formula & symmetry & system & method & remark & result \\
\hline
La3AgGeS7 & P63 & +2% biaxial strain in the (0001) plane & DFT (r2SCAN) & - & hole eff. mass (directional harmonic avg.) 1.208 mₑ; total energy per atom referenced to zero strain 5.703 meV per atom; direction-averaged in-plane stress σip (positive for tension) 2.016 GPa \\
Al2PSb & R3m & - & GLLB-SC & - & hole eff. mass (directional harmonic avg.) 0.256 mₑ \\
ScAl4BN6 & Cm & at 3 GPa & DFT (PBE) & doubtful & hole eff. mass (directional harmonic avg.) 1.808 mₑ \\
Sn3N4 & I-43d & - & WC & doubtful: the gap is so narrow that the bands may be inverted & hole eff. mass (directional harmonic avg.) 0.872 mₑ \\
TlNaO & P63mc & biaxial ε∥ = +0.5%, (0001) plane & WC & - & hole eff. mass (directional harmonic avg.) 1.570 mₑ \\
smithsonite (ZnCO3) & R-3c & - & DFT (PBEsol) & - & hole eff. mass (directional harmonic avg.) 1.661 mₑ \\
Al3In2Y3N8 & Cm & - & PW91 & doubtful & hole eff. mass (directional harmonic avg.) 0.730 mₑ \\
GeSi11 & Cm & biaxial ε∥ = +3.6%, (001) plane & GFN1-xTB (tight binding) & doubtful: the gap is so narrow that the bands may be inverted & hole eff. mass (directional harmonic avg.) 0.293 mₑ \\
Sc2YLuO6 & P4/mmm & - & DFT (PBE) & doubtful & hole eff. mass (directional harmonic avg.) 0.660 mₑ \\
Zr3Si3N8 & P-6 & - & DFT (PBEsol) & doubtful & hole eff. mass (directional harmonic avg.) 3.415 mₑ \\
Ti3Ca2BaO9 & Cmmm & lattice fixed to that of BaSr2Ti3O9 & DFT (PBE) & doubtful & hole eff. mass (directional harmonic avg.) 1.216 mₑ \\
Na6S5O & P31m & biaxial ε∥ = +1.2%, (0001) plane & mBJ & doubtful & hole eff. mass (directional harmonic avg.) 7.180 mₑ \\
WMoS4 & C2/m & - & PBE+D3(BJ) & - & hole eff. mass (directional harmonic avg.) 0.686 mₑ \\
ZrTiO4 & Cmmm & - & DFT-LDA & - & hole eff. mass (directional harmonic avg.) 1.934 mₑ \\
PtSnS2Se2 & - & two-dimensional (2D) nanosheet, in-plane uniaxial ε = +0.5%, ⊥ shortest lattice translation & DFT (r2SCAN) & - & hole eff. mass (directional harmonic avg.) 0.416 mₑ; total energy per atom referenced to zero strain 0.215 meV per atom; in-plane uniaxial stress (+ tensile, − compressive) 0.388 N/m \\
monoclinic GaAlO3 & C2/m & +1.8% shear strain between [001] and [010] & DFT (PBEsol) & - & hole eff. mass (directional harmonic avg.) 4.118 mₑ; total energy per atom referenced to zero strain 0.566 meV per atom; tangential stress 1.022 GPa \\
HfSi4C5 & Cm & - & GFN1-xTB (tight binding) & doubtful & hole eff. mass (directional harmonic avg.) 3.599 mₑ \\
GaScO3 & R-3 & lattice fixed to that of InGaO3 & DFT (PBE) & - & hole eff. mass (directional harmonic avg.) 1.642 mₑ \\
ZrSi5N8 & I-4 & -0.75% biaxial strain in the (001) plane & DFT-LDA & doubtful & hole eff. mass (directional harmonic avg.) 1.516 mₑ \\
SnZr2HfO8 & C222 & - & DFT (r2SCAN) & doubtful & hole eff. mass (directional harmonic avg.) 3.165 mₑ \\
Hf2ScKO6 & Amm2 & - & DFT-LDA & - & hole eff. mass (directional harmonic avg.) 1.775 mₑ \\
Ti2HfPb3O9 & P4/mmm & - & DFT (PBEsol) & - & hole eff. mass (directional harmonic avg.) 0.419 mₑ \\
SnSiO4 & P21 & shear strain of +5.4% between the [100] and [010] directions & DFT (PBEsol) & doubtful & hole eff. mass (directional harmonic avg.) 4.934 mₑ \\
NbCo3Li2O8 & R-3m & [1-100] axis strained uniaxially by -3% & DFT-LDA & doubtful & hole eff. mass (directional harmonic avg.) 2.432 mₑ \\
ScCl3 & - & two-dimensional (2D) nanosheet & DFT-LDA & doubtful & hole eff. mass (directional harmonic avg.) 0.741 mₑ \\
Zn2SSe & P3m1 & biaxial ε∥ = -1.2%, (0001) plane & DFT (PBEsol) & - & hole eff. mass (directional harmonic avg.) 0.309 mₑ; total energy per atom referenced to zero strain 2.721 meV per atom; direction-averaged in-plane stress σip (positive for tension) -1.777 GPa \\
Zn4SeS3 & P-43m & - & revPBE+D3(BJ) & - & hole eff. mass (directional harmonic avg.) 0.348 mₑ \\
AlBN2 & Cm & +1% biaxial (001) strain at constant perpendicular cell length & DFT (PBE) & doubtful & hole eff. mass (directional harmonic avg.) 0.972 mₑ \\
Y2GeO5 & C2/c & biaxial ε∥ = -1.2%, (100) plane & DFT (PBEsol) & doubtful & hole eff. mass (directional harmonic avg.) 2.999 mₑ \\
AlGa3N4 & Pm & under 15 GPa & DFT (PBEsol) & doubtful & hole eff. mass (directional harmonic avg.) 0.622 mₑ \\
Cd5SSe4 & R3m & - & DFT (PBEsol) & - & hole eff. mass (directional harmonic avg.) 0.154 mₑ \\
Ge3SiO8 & R-3 & - & DFT (PBE) & doubtful & hole eff. mass (directional harmonic avg.) 0.932 mₑ \\